- B<sub>2</sub>CdTi<sub>2</sub> in P6<sub>3</sub>/mmc: DFT (r2SCAN) heat of formation -0.68 eV per atom
- Rb3VSe4 in I-43m: r²SCAN+rVV10 heat of formation -1.21 eV per atom
- La<sub>2</sub>PtSi<sub>3</sub> in Pmma: DFT (r2SCAN) heat of formation -1.09 eV per atom
- Ge<sub>4</sub>La<sub>3</sub>Pd<sub>4</sub> in Immm: DFT (r2SCAN) heat of formation -0.97 eV per atom
- Al<sub>3</sub>LaPt<sub>2</sub> in P6/mmm: DFT-PBE heat of formation -0.97 eV per atom
- thallium hexafluoroaluminate (Tl<sub>3</sub>AlF<sub>6</sub>) in I4/mmm: DFT (r2SCAN) heat of formation -2.67 eV per atom
- GeCH<sub>6</sub> in R3: r²SCAN+D4 heat of formation -0.04 eV per atom
- Cu<sub>3</sub>FeMnS<sub>4</sub> in I-42m: DFT (r2SCAN) heat of formation -0.53 eV per atom
- MgMnRbSb<sub>2</sub> in Cmme: DFT (r2SCAN) heat of formation -0.49 eV per atom
- cadmium selenide (CdSe) in Pm-3m: r²SCAN+rVV10 heat of formation -0.14 eV per atom [measured: CdSe (wurtzite, P63mc): formation enthalpy = -34.6 kcal/mol (298 K)]
- Tl2Mn3Se4 in C222: r²SCAN+rVV10 heat of formation -0.77 eV per atom
- CsInTe<sub>3</sub> in P2<sub>1</sub>/c: r²SCAN+rVV10 heat of formation -0.68 eV per atom
- LiPbRhZr in F-43m: DFT (r2SCAN) heat of formation -0.33 eV per atom
- AlBr<sub>3</sub>S<sub>2</sub>Se<sub>4</sub> in P-1: r²SCAN+D4 heat of formation -0.46 eV per atom
- Fe2RuSi2 in C2/m: DFT-PBE heat of formation -0.41 eV per atom
- O<sub>6</sub>OsScSr<sub>2</sub> in P2<sub>1</sub>/c: DFT (r2SCAN) heat of formation -2.79 eV per atom
- quaternary Heusler CoGaMnNi: DFT (r2SCAN) heat of formation -0.37 eV per atom
- Ho3Mg3PdIn2H in Amm2: DFT (r2SCAN) heat of formation -0.55 eV per atom
- Ho3Au3Sb4 in I-43d: DFT-PBE heat of formation -0.81 eV per atom
- Eu3SnI8 in P-3m1: r²SCAN+rVV10 heat of formation -1.51 eV per atom
- FeO<sub>8</sub>Sb<sub>2</sub>V in P2: r²SCAN+U heat of formation -1.86 eV per atom
- Cl<sub>4</sub>Ge<sub>2</sub>Sr in P-3m1: HSEsol heat of formation -1.45 eV per atom
- MgNiO<sub>2</sub> in Fd-3m: r²SCAN+U heat of formation -2.14 eV per atom
- columbite calcium metaniobate: hybrid DFT (HSE06) heat of formation -2.97 eV per atom [measured: formation enthalpy = -2675.2 kJ/mol (298 K)]
- La<sub>2</sub>MnO<sub>6</sub>Pb in R3: r²SCAN+U heat of formation -2.63 eV per atom
- infinite-layer EuNiO<sub>2</sub>: DFT (r2SCAN) heat of formation -2.21 eV per atom
- EuGeLi<sub>2</sub> in Pmmn: DFT (r2SCAN) heat of formation -0.49 eV per atom
- GeO<sub>6</sub>Se<sub>2</sub> in P2<sub>1</sub>/c: DFT-PBE heat of formation -1.03 eV per atom
- Ge<sub>3</sub>Li<sub>9</sub>Mn<sub>4</sub>O<sub>16</sub> in R3: DFT (r2SCAN) heat of formation -2.09 eV per atom
- CPSTa<sub>4</sub> in R-3m: r²SCAN+rVV10 heat of formation -0.81 eV per atom
- NaBaInP2 in P21/c: DFT-PBE heat of formation -0.70 eV per atom
- HfNO<sub>2</sub>Y in P1: DFT (r2SCAN) heat of formation -3.11 eV per atom